| formula | space group | system | method | remark | result |
|---|---|---|---|---|---|
| interstitial O near the interface of SiO2 on Si0.75Ge0.25(110) strained to Si | - | 3.3 Å into the amorphous SiO2 from interface 1, bonded to 2 Si at charge 0, bonded to 2 Si at charge -2, Fermi level at the VBM of Si0.75Ge0.25, against O2 molecules | HISS | one site in one model; its rebonding leaves an atom further out short of a bond; not converged with the cell's size; not checked against measurements | formation energy (charge -2) -0.53 eV |
| bixbyite diindium trioxide | Ia-3, cubic | Hf-vacancy pair (Hf_{In}–V_{O}), In site type: 6 × O at mean 2.19 Å, spin polarization 1 μB at q = +2 and 0 μB at q = +1 | DD-r2SCAN + one-dimensional multiphonon theory with HSE06 coupling | the pair isn't bound at some charges; from an extrapolated curve; near or past the s-wave limit, so it only shows fast capture; such values missed their lab check badly, and real capture can be far faster | direct multiphonon capture cross-section at 300 K (electron capture at charge +2) 1.1e-11 cm² |
| adsorbed CH3NC(CH2)N splitting into adsorbed CH2CN and CH3N on the η2-CuAl(001) slab (Al/Cu-terminated, axes b < c < a) | - | - | optB88-vdW//rev-vdW-DF2 | not checked against measurements | reaction energy (each species adsorbed separately) 0.47 eV |
| α-cristobalite SiO2(101) surface with 4.9 single silanol groups per nm² | - | band of the C-H stretch of CH2 bonded to two C (mixed with the symmetric C-H stretch of CH2 bonded to two C; one mode per cell) at the reacting site after the step O-H* + Ir(MeCp)(chd) → O-Ir(chd)* + MeCpH (chd = 1,3-cyclohexadiene), cell area 1.6 nm² | GGA-PBEsol | such values missed their lab check in r2SCAN+rVV10; the product may have lower forms | harmonic wavenumber 2944 cm-1 |